Simulation summary

the 180° domain wall on (11-20) in wurtzite Zn0.833Be0.167O, the armchair inversion boundary, one random arrangement of 240 sites by r2SCAN on r2SCAN+rVV10 geometries (remark: not checked against measurements) → wall energy 217 mJ/m², mean barrier for the wall to move one step, held flat 154 mJ/m²